mono-H-terminated Si(111), one H per top-layer Si, etch step (*Si)2Si(OH)2 + H2O(g) + H2O(g) → (*Si)Si(OH)3 + *SiH + H2O(g) (H2O breaking the Si-Si back bond, with a second H2O as the proton's relay; once the site has reacted with 1 H2O), 1.15 nm² surface cell / r2SCAN+rVV10 (remark: this method missed its lab check on barriers; a higher saddle may lie on the way; other bonds change too) / activation energy barrier, intermediate as reference: 1.72 eV / transition state energy with respect to the separated reactants: 0.42 eV / ETS − E_intermediate for the reverse step: 1.54 eV
AlSb (F-43m), Al-site Be at the (111) ISF, q = -1, with respect to the same defect in the bulk on the polar fault's low-energy side / PBEsol on rescaled r2SCAN geometries (VASP) (remark: not checked against measurements; uncertain by about 0.005 eV from the potential step across the fault) / site energy ΔE in a hexagonal (h) stacking environment, 0.5 Å from the centre of the planar defect towards the cation-terminated face: 0.035 eV / relative defect energy ΔE at a hexagonal (h) site 3.1 Å from the fault mid-plane towards the anion-polar face: 0.026 eV / relative energy of the site with local cubic stacking 4.0 Å from the fault midplane on the cation-face side: 0.015 eV
thermal ALD of TiSi2 on Si-terminated C54-TiSi2(111) from Ti(N(CH3)2)4, then SiH4, then H2, doses: 10 Pa for 2 s then 100 Pa for 10 s then 100 Pa for 10 s, with 5 s purges / a mean-field microkinetic model on r2SCAN+rVV10//rev-vdW-DF2 (worse than guessing on published processes) (remark: this model missed its lab check; growth from the precursor alone may be false; the model has no sink for the precursor's carbon, so any that stays limits growth; saturation is unsure, as dense layers rebuild the surface; no growth of TiSi2, with solid SiC favoured; that may be false, as this functional puts deposition too far uphill; the precursor alone deposits more if its residues can form a compound) / net Si atom uptake per ALD cycle at 300 °C: 0.084 atoms/nm² / net Ti atom uptake per ALD cycle at 300 °C: 0.042 atoms/nm² / net Si atom uptake per ALD cycle at 400 °C: 0.11 atoms/nm² / net Ti atom uptake per ALD cycle at 400 °C: 0.053 atoms/nm²
the reaction RuO2* → RuO* + O* on Ru(0001) precovered with 5.9 I per nm², 1.02 nm² cell / rev-vdW-DF2 (remark: this method missed its lab check on clean surfaces' barriers; the barrier may be too high, as the path starts above the reactants' lowest state; any barrier to entering the layer is left out) / apparent activation energy relative to the gas-phase reactant: -3.64 eV
TaC (Fm-3m), oxygen atoms randomly occupying carbon lattice sites, C-site fraction 6%, overall site fraction 2.9/100 / DFT-PBEsol / typical nearest-neighbour O–O separation: 4.69 Å / typical distance d(O–C) to the closest C atom: 3.09 Å / typical distance d(O–Ta) to the closest Ta atom: 2.30 Å / typical nearest-neighbour C–C separation: 3.12 Å / typical distance d(C–Ta) to the closest Ta atom: 2.20 Å / typical nearest-neighbour Ta–Ta separation: 3.05 Å
a-InGaZnO (In:Ga:Zn = 5:1:3), O atom (bonded to 2 In and 2 Zn; 3.03 Å from the defect) at an O vacancy holding one H (charge +1; as H on metal; the missing O was bonded to 3 In and 1 Zn; nearest metals Zn at 1.8 Å, In at 2.2 Å, In at 2.3 Å, In at 2.5 Å and In at 3.6 Å) / DFT-r2SCAN (remark: such values missed their lab check; a learned potential made the glass; the sign means little, as η is near 1) / ¹⁷O quadrupole coupling constant (C_Q): -2.28 MHz / electric-field-gradient (EFG) asymmetry η: 0.95
Ir(111) slab with a p(2×2) array of O adatoms in threefold fcc positions (¼ monolayer), surface Ir atom (bonded to 9 Ir, and to C of the adsorbate; 1.1 Å below the adsorbate-free surface's top heavy atom; one of 2 alike) beside reacted W(CO)6 (split into C4O4W (on Ir and O) and 2 × CO (on Ir)), coverage = 0.98/nm2 / r2SCAN on r2SCAN+rVV10 geometries (remark: other products may be lower) / ground-state Bader charge of Ir: 0.11 e / QTAIM charge of Ir in the presence of the core hole, including the hole's charge: -0.06 e
Br-substituted a-HfO2, 5.0 of the initial 6.7 OH per nm² exchanged for Br, reaction OH(surface) + HBr(g) → Br(surface) + H2O(g), 1.20 nm² surface cell / HSE06//r2SCAN+rVV10 (remark: not checked against measurements; a rebuilt layer, which a real surface needn't reach; one patch of a glass that a learned potential made) / mean ΔE_rxn from zero up to this coverage: -0.25 eV / mean reaction energy between 3.3 nm⁻² and this coverage: 0.10 eV
Si2H6(a) + Cl(a) → SiH3SiH2(a) + HCl(a) on CoSi2(111) (Si-terminated) / harmonic transition-state theory on RPBE//rev-vdW-DF2 (remark: a bond is so stretched that an adsorbate may be little more than its pieces; DFT didn't follow the whole path) / log₁₀(k_−1/s⁻¹), reverse step, per site with θ = 1 for each reacting adsorbate, T = 300 °C: 1.6
aqueous [SbF2(OH)3]²⁻, roughly square pyramidal, singlet / B3LYP-D4/C-PCM with 12 explicit outer waters (remark: a species often fell apart among outer waters) / average bond distance r(Sb–F): 2.474 Å / mean Sb–OH bond distance: 2.074 Å / number of hydrogen bonds donated to outer-sphere water molecules: 2 / hydrogen-bond number NHB (donor: outer waters, acceptor: solute): 9
amorphous Ga2O3, Ga atom (with a share of the trapped electrons; neighbours O at 1.89, 1.92 and 2.08 Å; nearest metal Ga at 2.54 Å; 1.28 Å from the defect) at an O vacancy holding one H (charge -1; as H on metal; the missing O was bonded to 3 Ga; nearest metals Ga at 1.3 Å, Ga at 1.6 Å, Ga at 2.6 Å, Ga at 3.5 Å and Ga at 3.5 Å) / LAK ΔSCF on r2SCAN geometries (remark: not checked against measurements; a learned potential made the glass; metals trap two of the electrons, and in HSE06 such forms are almost never as stable as charge +1; without the cell's charged background, about 0.2 eV higher per unit of positive charge) / ΔEB(Ga 2p) with respect to the pristine-film Ga average: -0.42 eV
non-crystalline InGaZnO4 with 6.9 surface OH groups per square nanometer, reaction C3H9OSi* + H* → C3H10OSi at a full inhibitor layer of (dimethylamino)trimethylsilane (bound by SiMe3(NMe2) + H* → SiC3H9* + C2H7N; 3.4 per nm²), 1.16 nm² supercell / r2SCAN+rVV10 (remark: this method missed its lab check on layers' densities and losses; one patch of a glass that a learned potential made; the saddle may be that of another motion; the slab has a lower form) / activation barrier: 1.59 eV